| Compound | Symmetry | Case | Method | Result |
|---|---|---|---|---|
| C22H18B2 | P21/c | - | r2SCAN0 | calculated lowest direct bandgap 3.746 eV |
| rhombohedral InAl₃N₄ | R3m | - | r2SCAN | Hill shear modulus 100.6 GPa; aggregate Young's modulus Y (VRH) 256.1 GPa; elastic tensor component C11 347.7 GPa; elastic tensor component C12 111.2 GPa; elastic tensor component C13 86.89 GPa |
| trigonal PbCd₂SeTe₂ | P3m1 | - | PBE0 | calculated lowest direct bandgap 2.192 eV |
| rhombohedral In₅N₂P₂Sb | R3m | - | r2SCAN | mean atomic volume 23.0 Å3/atom |
| tetragonal LiAg₂PSe₄ | I4̄ | - | SOGGA | mean atomic volume 23.1 Å3/atom |
| monoclinic SiH₂F₂ | C2/c | - | mBEEF | calculated lowest direct bandgap 7.354 eV |
| tetragonal MgCdTe₂ | P4̄m2 | - | WC | orientationally averaged effective hole mass (harmonic average) 0.302 m_e; Hill shear modulus 12.02 GPa; aggregate Young's modulus Y (VRH) 32.78 GPa; elastic tensor component C11 59.90 GPa; elastic tensor component C12 25.69 GPa |
| rhombohedral KCuF₆ | R3̄ | - | B1WC | calculated lowest direct bandgap 2.493 eV |
| tetragonal Pt₅CuP | P4/mmm | - | HSE12s | calculated Eg 0.00 eV |
| Hf4Co | Ibam | - | PBEsol | formation enthalpy -0.12 eV/atom |
| monoclinic InAlPAs | Cm | - | MACE-MPA-0 (machine-learned potential) | mean atomic volume 24.8 Å3/atom |
| In2ZnSiO4 | C2/m | +4.5% biaxial strain in the (001) plane | PBEsol | mean atomic volume 12.9 Å3/atom |